DFT results

Compound	Symmetry	Case	Method	Remark	Calculated band gap [eV]	lab value
WMoTaC3	P-6	-	LDA	-	0.00	-
LiLaTe2	R-3m	-	PBE0-1/3	-	2.65	-
Ca4Ru	Pm-3m	-	SCAN	-	0.00	-
LiO8	F222	-	MS0	-	0.00	-
BaSr2Pb3S6	C2/m	in the unit cell of BaCa2Pb3S6	RS-DDH	-	2.57	-
HfNbWC2	R3m	-	HSE06	-	0.00	-
AuIrS2	R-3m	+1% uniaxial strain along [0001]	HSE06	-	2.07	-
Sr2Ca4TeSe5	C2	shear strain of +1.12% between the [100] and [010] directions	DD-r2SCANH	-	3.48	-
Cs2BaH4	I4/mmm	-	DD-r2SCANH	-	4.95	-
CdHg2S3	Cc	-	HSE06	-	0.92	-
Li4BaN2	I41/amd	-	HSE06	-	1.62	-
OsAlCl6	R-3m	-	HSE12	not the ground state	1.41	-
copper germanide	P63/mmc	-	HSE06	-	0.00	-
Ga4P3As	P3m1	+1% biaxial strain in the (11-20) plane	HISS	-	2.08	GaP0.75As0.25 (alloy, F-43m): band gap = 2.12 eV (300 K, indirect, single-crystal epitaxial film, optical measurement)
PtAg2Cu3	P2/m	on the lattice of NiAg2Cu3	HSE06	-	0.00	-
La2AgSi	Fm-3m	-	HSE06	-	0.00	-
Cd2HgZn2Se5	R3m	-	GAM	doubtful: the gap is so narrow that the bands may be crossed or inverted	0.12	-
LaGaSe2	Pmn21	-	r2SCAN	-	1.94	-
bismuth selenobromide	P63mc	-	optB86b-vdW	-	1.23	BiSeBr (Pnma): optical gap = 1.54 eV (light polarised E perpendicular to c)
PtGe2	Pnnm	+2% biaxial strain in the (001) plane, other dimensions held	HISS	-	0.00	unstrained PtGe2 (Pnnm): band gap = 0 eV (metallic, no gap)
AuSn2	R-3m	-	HSE06	-	0.00	AuSn2 (Pbca): band gap = 0 eV (a metal, no gap)
Mg2ZnO3	P3m1	external pressure of 12 GPa	N12-SX	-	4.07	-
Li7TaO6	R3	+1.2% biaxial strain parallel to (0001)	LDA	-	4.37	-
tin sesquioxide	C2/m	(001) plane strained biaxially by +2%, remaining dimensions unchanged	rVV10	-	0.87	-